{"compound": "AsGa2Sb", "space_group": "#122", "method": "r2SCAN+rVV10", "formation energy [eV atom⁻¹]": -0.3}